Simulation summary

Q: What does r2SCAN+rVV10 on r2SCAN geometries give for an extra Sb atom in amorphous Al2O3 (charge +3, Fermi level at mid-gap, mean over cells' lowest sites) (remark: not checked against measurements; a learned potential made the glass)?
A: The solution energy relative to bulk Sb is 3.44 eV and the formation energy with μ_Sb set to the energy of an isolated Sb atom is 0.65 eV.

Task: estimate the r2SCAN + T-matrix and Boltzmann transport result for a substitutional Er atom in C in #227 (defect charge -1, concentration 1e20 cm⁻³, carrier-phonon scattering not included) (remark: this method missed its lab check on dopants that give free carriers).
Answer: κ_lat(200 K) 340 W m⁻¹ K⁻¹, κ_lat(400 K) 360 W m⁻¹ K⁻¹ and κ_lat(600 K) 343 W m⁻¹ K⁻¹

Q: What does PBEsol give for a 4-atom Ag cluster on bare β-Mo2N(001) (lowest flat-lying form)?
A: The shortest Ag-Ag distance in the cluster is 2.80 Å, the distance to the nearest surface N atom is 2.37 Å, the net Bader charge of the cluster is -0.90 e, the μ_spin(cluster), Hirshfeld is 0.0 Bohr magnetons and the cluster–support adhesion energy, E_adh (gas-phase cluster fixed in the adsorbed geometry as reference, positive for binding) is 7.96 eV.

Q: What does r2SCAN+rVV10 give for a C atom (in C2H4O; bonded to H, O and C, and to N of the surface) of reacted MeCHO (inserted into a surface Si-N bond) on amorphous Si3N4 surface with 4.3 NH2 and 4.3 NH groups per nm² (at a coverage of 0.86/nm²) (remark: one small patch, and a learned potential made the glass; the surface is metastable, as it has a lower form; other products may be lower)?
A: The C–H bond length is 1.10 Å, the C–O bond length is 1.44 Å, the carbon–carbon bond length is 1.51 Å, the r(C_ads–N_surf) is 1.43 Å and the height h above the top non-H atom of the adsorbate-free slab is 0.3 Å.